Simulation summary

- aluminum nitride (AlN), aluminum-site titanium paired with aluminum-site hafnium (Ti_Al–Hf_Al), charge 0, spin 1, about C1 symmetry, nucleus: Al with 4 N at 1.87 to 1.90 Å, 5.32 Å from the atom with the most spin: hybrid DFT (HSE06) (remark: the isotropic part lacks core polarization) ²⁷Al isotropic hyperfine coupling constant 8.66 MHz, ²⁷Al dipolar hyperfine coupling b (A_∥ = a_iso + 2b) 0.57 MHz
- alpha-Al2O3 (space group R-3c), Si on Al's site next to interstitial O, charge 0, spin 1/2, about C1 symmetry, nucleus: Al with 7 O at 1.87 to 2.15 Å, 1.87 Å from the atom with the most spin: hybrid DFT (HSE06) (remark: this charge is never the stable one; the isotropic part lacks core polarization) ²⁷Al isotropic hyperfine coupling constant -31.1 MHz, ²⁷Al dipolar hyperfine coupling b (A_∥ = a_iso + 2b) 0.86 MHz